| Formula | Symmetry | System | Theory | Result |
|---|---|---|---|---|
| (001)-oriented monoclinic Mn4Bi3LaO12 surface | Pm, #6 | top layer 2 O, then Bi, O, 2 Mn, O, Bi, 2 O, 2 O and LaO and, on the other side, top layer 2 O, then Bi, O, 2 Mn and LaO | r2SCAN meta-GGA | mean surface energy 0.79 J/m²; mean tensile surface stress averaged over directions 2.8 N/m |
| (100)-oriented L12 RhMn3 surface | - | top layer MnRh, then 2 Mn and, on the other side, top layer 2 Mn, then MnRh | r2SCAN meta-GGA | mean surface energy 1.99 J/m²; mean tensile surface stress averaged over directions 0.8 N/m |
| TiTaN | Pnma | (100) surface, ending in half a plane of TiN over TiN and, on the other side, ending in half a plane of TiN over Ta | r2SCAN meta-GGA | mean surface energy 2.91 J/m²; mean tensile surface stress averaged over directions 2.7 N/m |
| (010)-oriented orthorhombic MnTiSi2 surface | Pbam, #55 | top layer 2 Mn, then 2 Ti and, on the other side, top layer 2 Ti, then 2 Si | r2SCAN meta-GGA | mean surface energy 2.06 J/m²; mean tensile surface stress averaged over directions 1.2 N/m |
| HfZrN2 | P63/mmc | (10-11) surface, ending in Zr over N and Hf and, on the other side, ending in N over Hf | r2SCAN meta-GGA | mean surface energy 2.25 J/m²; mean tensile surface stress averaged over directions 2.5 N/m |
| (310)-oriented cubic MoTi3N4 surface | Pm-3m, #221 | top layer a half-occupied layer of Ti2N2, then TiMoN2 | r2SCAN meta-GGA | mean surface energy 1.73 J/m²; mean tensile surface stress averaged over directions 2.1 N/m |
| SrAgGa6 | P4/mmm | (101) surface, ending in Ga over 2 Ga and, on the other side, ending in Sr over Ga | r2SCAN meta-GGA | mean surface energy 0.90 J/m²; mean tensile surface stress averaged over directions 0.8 N/m |
| (11-1)-oriented monoclinic NbLaBa2O6 surface | C2/m, #12 | top layer O, then LaNbO2 and, on the other side, top layer O, then 2 Ba | r2SCAN meta-GGA | mean surface energy 0.87 J/m²; filled surface states above valence top 0.44 eV; mean tensile surface stress averaged over directions 1.2 N/m |
| (101)-oriented orthorhombic InCo2Tb surface | Pmma, #51 | top layer Tb, then Co and, on the other side, top layer Co, then In | r2SCAN meta-GGA | mean surface energy 1.49 J/m²; mean tensile surface stress averaged over directions 1.8 N/m |
| (111)-oriented eta-Co2Mo4C surface | - | top layer 3 Co, then 3 Mo and, on the other side, top layer 3 Mo, then MoC3 | r2SCAN meta-GGA | mean surface energy 2.61 J/m²; mean tensile surface stress averaged over directions 3.7 N/m |
| (001)-oriented monoclinic Sn4TeSe3 surface | Pm, #6 | top layer Te, then 2 Sn and, on the other side, top layer Se, then 2 Sn | r2SCAN+rVV10 | mean surface energy 0.50 J/m²; mean tensile surface stress averaged over directions 1.1 N/m |
| (110)-oriented cubic Co4Cu3CaO12 surface | Im-3, #204 | top layer 2 O, then O | r2SCAN+U | mean surface energy 1.22 J/m²; mean tensile surface stress averaged over directions 0.8 N/m |
| (010)-oriented orthorhombic Al4Ba7Ge9 surface | Fmm2, #42 | top layer 2 Ba, then Ge and, on the other side, top layer Al, then BaGe3 | r2SCAN meta-GGA | mean surface energy 0.73 J/m²; mean tensile surface stress averaged over directions 0.7 N/m |
| (111)-oriented triclinic C10H8CoN6O4S2 surface | P-1, #2 | top layer H (out of CHN), then H and C and, on the other side, top layer H, then CHO, CN (out of CHN) and CHN | r2SCAN+rVV10 | mean surface energy 0.24 J/m²; mean tensile surface stress averaged over directions 0.1 N/m |
| (10-116)-oriented rhombohedral Zn4Se3S surface | R3m, #160 | top layer Zn4Se3S, then Zn4Se3S | r2SCAN meta-GGA | mean surface energy 0.44 J/m²; mean tensile surface stress averaged over directions 0.3 N/m |
| Sr2InIrO6 | P21/c | (011) surface, ending in O over Sr and, on the other side, ending in 2 In over O | r2SCAN meta-GGA | mean surface energy 1.23 J/m²; mean tensile surface stress averaged over directions 0.6 N/m |
| (001)-oriented tetragonal Sn2ZnBeAs4 surface | I-4, #82 | top layer a half-occupied layer of As, then ZnSn and, on the other side, top layer a half-occupied layer of As, then BeSn | r2SCAN meta-GGA | mean surface energy 0.82 J/m²; empty surface states below conduction bottom 0.27 eV; mean tensile surface stress averaged over directions 0.9 N/m |
| Sn3Se4 | C2/m | (001) surface, ending in half a plane of Sn over Se | r2SCAN+rVV10 | mean surface energy 0.36 J/m²; mean tensile surface stress averaged over directions 0.4 N/m |
| BaCe2FeS5 | I4/mcm | (213) surface, ending in S (out of BaFeS) over BaFe (out of BaFeS) and Ce and, on the other side, ending in S (out of BaFeS) over S, BaFe (out of BaFeS) and CeS | r2SCAN meta-GGA | mean surface energy 0.64 J/m²; mean tensile surface stress averaged over directions 0.6 N/m |
| (101)-oriented tetragonal Ti8ON4 surface | P-4m2, #115 | top layer a half-occupied layer of Ti, then Ti2ON and, on the other side, top layer a half-occupied layer of Ti, then Ti2N | r2SCAN meta-GGA | mean surface energy 2.30 J/m²; mean tensile surface stress averaged over directions 1.9 N/m |
| (10-10)-oriented hP12-WB2 surface | - | top layer 2 B, then W2B3 and, on the other side, top layer W2B3, then W2B3 | r2SCAN meta-GGA | mean surface energy 3.06 J/m²; mean tensile surface stress averaged over directions 1.9 N/m |
| (001)-oriented monoclinic Sb4Se3S3 surface | P21/m, #11 | top layer Se, then Sb and S and, on the other side, top layer Se, then Sb and Se | r2SCAN+rVV10 | mean surface energy 0.21 J/m²; mean tensile surface stress averaged over directions 0.2 N/m |
| Hf3ZrGa2 | Fmm2 | (111) surface, ending in Hf over Ga and Zr and, on the other side, ending in Hf over Ga, Hf and Zr | r2SCAN meta-GGA | mean surface energy 1.95 J/m²; mean tensile surface stress averaged over directions 2.0 N/m |
| Ge2SbS3 | P21/m | (001) surface, ending in Ge over S and, on the other side, ending in S over Sb | r2SCAN+rVV10 | mean surface energy 0.24 J/m²; mean tensile surface stress averaged over directions 0.1 N/m |
| (10-10)-oriented trigonal CuNi3Ca2Si2 surface | P3m1, #156 | top layer CaNiCu, then 2 Si and, on the other side, top layer CaNi2, then 2 Si | r2SCAN meta-GGA | mean surface energy 1.74 J/m²; mean tensile surface stress averaged over directions 1.0 N/m |
| Zn4Te3Se | P-43m | (110) surface, ending in Zn2TeSe over Zn2Te2 and, on the other side, ending in Zn2Te2 over Zn2TeSe | r2SCAN+rVV10 | mean surface energy 0.44 J/m²; mean tensile surface stress averaged over directions 0.3 N/m |
| (111)-oriented cubic AlVMn2 surface | Fm-3m, #225 | top layer a half-occupied layer of Mn, then Al and, on the other side, top layer a half-occupied layer of Mn, then V | r2SCAN meta-GGA | mean surface energy 2.24 J/m²; mean tensile surface stress averaged over directions 0.7 N/m |
| (100)-oriented orthorhombic Al4CoLa surface | Pmma, #51 | top layer a half-occupied layer of Al, then Al and Al and, on the other side, top layer a half-occupied layer of Al, then LaCoAl | r2SCAN meta-GGA | mean surface energy 1.64 J/m²; mean tensile surface stress averaged over directions 1.1 N/m |
| (10-11)-oriented rhombohedral ZnRh4Hf2Mg surface | R-3m, #166 | top layer Mg, then Rh and, on the other side, top layer Rh, then Hf, Rh and Zn | r2SCAN meta-GGA | mean surface energy 2.33 J/m²; mean tensile surface stress averaged over directions 3.0 N/m |
| (311)-oriented cubic Cr5AlSe8 surface | F-43m, #216 | top layer Se (out of 3 Se), then Se, Al, 2 Cr (out of 3 Cr) and Cr and, on the other side, top layer Cr (out of 3 Cr), then 2 Se (out of 3 Se) and Cr | r2SCAN meta-GGA | mean surface energy 0.62 J/m²; mean tensile surface stress averaged over directions 0.4 N/m |
| Zn4P6ON12 | I-43m | (211) surface, ending in half a plane of N over N and, on the other side, ending in half a plane of N over 2 P | r2SCAN meta-GGA | mean surface energy 2.19 J/m²; mean tensile surface stress averaged over directions -0.9 N/m |
| GdTi6Sn4 | R-3m | (10-11) surface, ending in Gd over TiSn and, on the other side, ending in TiSn over Sn | r2SCAN meta-GGA | mean surface energy 1.46 J/m²; mean tensile surface stress averaged over directions 1.3 N/m |